Compound & Space group & Case & Functional & Remark & Result \\
\hline
3C-SiC (F-43m) containing 1.5×10²¹ cm⁻³ of substitutional Al_Si (3.12% of the Si sublattice) & - & neutral dopants in a periodic supercell, undoped r2SCAN lattice parameters, without SOC & HSE06 on r2SCAN geometries & not checked against measurements & number of free holes per dopant 1; calculated band gap of the undoped host 2.223 eV \\
bare (110) face of tungsten & - & reaction HfCp2Cl2 → C10H9Cl2Hf* + H* (by C-H scission; HfCp2Cl2 = dichlorobis(cyclopentadienyl)hafnium) at a full inhibitor layer of acetylacetone (enol) (bound by Hacac → C5H7O2* + ½ H2; 2.7 per nm²), 1.48 nm² supercell, gas pressure 10 Pa & transition-state theory on r2SCAN+rVV10 & not checked against measurements; assumes that the H is carried off; with estimated vibrations & log10 of the net rate per site in s⁻¹, ignoring competing reactions (150 °C) -28.2; log10 of the net rate per site in s⁻¹, ignoring competing reactions (250 °C) -23.2; log10 of the net rate per site in s⁻¹, ignoring competing reactions (350 °C) -19.7 \\
Cl on O's site in amorphous In-Ga oxide (In:Ga = 3:1) & - & at an O site originally bonded to Ga at 1.84 Å, Ga at 1.98 Å, In at 2.24 Å, In at 2.43 Å, Fermi level at the conduction band minimum, against ½Cl2 and ½O2 & HSE06 (relaxed in HSE06) & a learned potential made the glass; not checked against measurements; one site in one model; includes a lasting rearrangement of the glass & formation energy (charge +1) 1.88 eV; formation energy (charge -1) 2.83 eV \\
GaN (gallium mononitride) & - & interstitial Fe atom, chemical potentials referenced to the elemental phases & DFT-HSE06 & a lower state may be missing; a hybrid suits this metal reservoir poorly; not checked against measurements & formation energy with Fermi level in mid gap 4.23 eV; most stable charge with Fermi level in mid gap 2 e; formation energy with Fermi level at valence band top (charge +3) 0.86 eV; formation energy with Fermi level at valence band top (charge +2) 1.02 eV; formation energy with Fermi level at valence band top (charge +1) 2.80 eV \\
the reactant complex of the gas-phase silylation RhCl(PF3)2 + SiH4 → Rh(SiH3)(PF3)2 + HCl & - & singlet & ωB97M-V//ωB97X-D3(BJ) & not checked against measurements & enthalpy at 298 K relative to the separated reactants -77.7 kJ/mol \\
amorphous In-Zn oxide (In:Zn = 1:5) & - & O atom (bonded to 1 In and 3 Zn; 2.76 Å from the defect) at an O vacancy (charge +2; the missing O was bonded to 4 Zn; nearest metals Zn at 2.0 Å, Zn at 2.4 Å, Zn at 2.4 Å, Zn at 2.5 Å and Zn at 3.2 Å) & DFT-r2SCAN & such values missed their lab check; a learned potential made the glass; includes a lasting rearrangement of the glass & quadrupole coupling C_Q of ¹⁷O -1.03 MHz; field-gradient asymmetry η 0.62 \\
P on N's site in free-standing monolayer h-BN & - & - & DFT-HSE06 & the electrons may not be bound; such values missed their lab check & transition level above valence band (0/-1) 5.98 eV; transition level relative to the vacuum level (0/-1) -0.59 eV \\
CsCl-type CaTl & Pm-3m & r2SCAN structure & r2SCAN + Boltzmann transport with a constant mean free path & this method missed its lab check & ordinary weak-field Hall coefficient at 295 K (negative if electron-like) 0.476 ×10⁻¹⁰ m³/C \\
gas-phase reaction Ti(NMe2)3 → Ti(NMe2)2 + NMe2 & - & - & CCSD(T)//PBE0-D3(BJ) & not checked against measurements & bond dissociation enthalpy at 298 K 368.3 kJ/mol \\
lanthanum-doped wurtzite Al$_{0.67}$Sc$_{0.33}$N (8.33% of cation sites) & - & (0001)-oriented film at 0% biaxial strain, single Al$_{28}$Sc$_{16}$La$_4$N$_{48}$ special quasirandom structure, monodomain & DFT (LDA) & not checked against measurements & piezoelectric constant e33 2.66 C/m²; piezoelectric constant e31 -0.68 C/m²; piezoelectric constant e15 -0.46 C/m²; piezoelectric constant e31,f of a clamped film -2.35 C/m² \\
4H-carborundum & P6$_3$mc, #186 & interstitial W atom, 4H polytype, charge +3, spin 1/2, about Cs symmetry, nucleus: C with 4 Si at 1.89 to 2.04 Å and 1 W at 2.17 Å, 2.17 Å from the atom with the most spin, mean of 2 alike & r2SCAN on HSE06 geometries & in a test radical the isotropic part was over 25% off the all-electron value & isotropic ¹³C hyperfine coupling a 6.31 MHz; axial ¹³C hyperfine coupling b (A∥ = a + 2b) 5.71 MHz \\
gaseous ReOBr⁺ & - & cation of: bromooxorhenium & ωB97M-V//ωB97X-D3(BJ) & - & ground-state spin multiplicity 4 \\
low-density a-InGaZnO$_4$ (ρ = 5.24 g/cm³) & - & O atom (bonded to 1 In and 3 Zn; 2.90 Å from the defect) at an O vacancy holding one H (charge -1; as H on metal; the missing O was bonded to 1 In, 1 Ga and 1 Zn; nearest metals Ga at 1.7 Å, Zn at 1.9 Å, Zn at 2.9 Å, In at 3.2 Å and In at 3.6 Å) & HSE06 on r2SCAN geometries & such values missed their lab check; a learned potential made the glass; it may ionize in a larger cell; metals trap two of the electrons, and in HSE06 such forms are almost never as stable as charge +1 & quadrupole coupling C_Q of ¹⁷O 2.81 MHz \\
first reaction intermediate formed when H$_3$PO$_4$ breaks the In-O bond of In(OH)$_2$(H$_2$O)-OIn(OH)$_2$(H$_2$O) (a model cluster for In$_2$O$_3$) in water & - & 3 further explicit waters, etchant at 1 mol/L, a path on which the metal first binds the new group; at this point: with the bond whole and a new group other than water on the metal & B3LYP-D4/C-PCM & - & In-O distance (bond to the leaving group) 2.160 Å \\
methylated a-SiO$_2$ representing SiOCH, with surface densities of 2.8 nm⁻² for Si-CH$_3$ and 1.4 nm⁻² for OH & - & pentakis(dimethylamido)tantalum adsorbed on a full inhibitor layer of bis(dimethylamino)dimethylsilane (bound by SiMe2(NMe2)2 + H* → SiC4H12N* + C2H7N; 0.7 per nm²), in-plane cell area 1.45 nm² & optB88-vdW//r2SCAN+rVV10 & not checked against measurements; one patch of a glass that a learned potential made; the slab may have a lower form & molecular adsorption energy (negative if bound) -1.04 eV \\
missing oxygen atom in amorphous In-Ga oxide with an In-to-Ga atomic ratio of 1:2 & - & model 5 (180 atoms/cell), Fermi level at E$_C$, reservoir ½O$_2$ & DFT-HSE06 & a learned potential made the glass; not checked against measurements & lowest formation energy plus long-range migration barrier (charge +2) 3.57 eV \\
elementary step CH$_2$NH$_2$* → CH$_2$NH* + H* on Si-terminated MoSi$_2$(10$\bar{1}$1) (hexagonal phase) & - & - & optB88-vdW//rev-vdW-DF2 & not checked against measurements; the surface itself rearranges & reaction energy (each species adsorbed separately) -0.45 eV \\
amorphous HfO2 with 6.7 OH per nm² & - & methanesulfonic acid adsorbed, 1.19 nm² cell & transition-state theory on HSE06-D3(BJ)//r2SCAN+rVV10 & not checked against measurements; one patch of a glass that a learned potential made & Arrhenius activation energy of molecular desorption (250 °C) 1.26 eV; log10 of the rate constant of molecular desorption in s⁻¹ (150 °C) 2.9; log10 of the rate constant of molecular desorption in s⁻¹ (250 °C) 5.8; log10 of the rate constant of molecular desorption in s⁻¹ (350 °C) 7.7; log10 of the rate constant of molecular desorption in s⁻¹ (450 °C) 9.1 \\
pseudomorphic Ag on Al(110) & - & 1 monolayer & r2SCAN+rVV10 & - & work function 4.32 eV; shortest distance from the first layer to substrate Al 2.71 Å; magnitude of the top layer's Hirshfeld spin moment per atom 0.00 μB; top layer's d-band centre relative to the Fermi level -5.12 eV \\
non-crystalline Ga-Zn oxide of metal composition Ga:Zn = 1:5 & - & O atom (neighbours Zn at 1.90 Å (which has 4 O), Zn at 1.94 Å (5 O), Zn at 1.97 Å (4 O); 2.48 Å from the defect) at interstitial H (charge 0; as H on metal; nearest metals Zn at 1.7 Å, Zn at 1.8 Å, Zn at 2.4 Å, Zn at 2.7 Å and Zn at 3.4 Å) & DFT-r2SCAN & a learned potential made the glass; the structure isn't a minimum in HSE06; this form is never the stable one in HSE06 & isotropic ¹⁷O hyperfine coupling -28.0 MHz; principal ¹⁷O hyperfine value (smallest in size) -0.6 MHz; principal ¹⁷O hyperfine value (middle in size) -1.3 MHz; principal ¹⁷O hyperfine value (largest in size) -82.1 MHz \\
rock-salt lutetium monotelluride & Fm$\bar{3}$m, #225 & r2SCAN-relaxed structure & HSE06 + Boltzmann transport with a constant mean free path & the same calculation in r2SCAN missed its lab check; without dispersion, so weakly bound layers or chains may lie too far apart; the lattice has imaginary phonons at 295 K in one or more functionals & apparent carrier density from the size of the mean Hall coefficient at 295 K 2.39 ×10²² cm⁻³; Hall mobility at 295 K per nm of mean free path 2.28 cm²/(V s) \\
oxygen vacancy (V_O) in amorphous indium gallium zinc oxide with In:Ga:Zn = 3:2:1 & - & 174-atom supercell, sample 7 & HSE06 (relaxed in HSE06) + transition-state theory with r2SCAN prefactors & a learned potential made the glass; not checked against measurements & activation energy of the defect's diffusivity (charge +2, 100 to 400 °C) 1.06 eV; log10 of the diffusivity's Arrhenius prefactor in cm²/s (charge +2, 100 to 400 °C) -1.8 \\
dissociation of adsorbed Hf(NH$_3$) into adsorbed Hf(NH$_2$) and H on the Hf/N-terminated HfN(100) surface & - & - & rev-vdW-DF2 & this method missed its lab check; the program warned about an electronic state; the barrier may be too low, as DFT didn't follow the whole path & activation barrier from the adsorbed reactant 0.33 eV \\
La-doped zinc-blende GaN (8.33% of cations replaced) & - & zero stress, one Ga$_{44}$La$_4$N$_{48}$ special quasirandom structure (SQS) & HSE06 on r2SCAN+rVV10 geometries & not checked against measurements; sensitive to the k-mesh or electronic state & energy relative to the wurtzite phase 23.9 meV per formula unit \\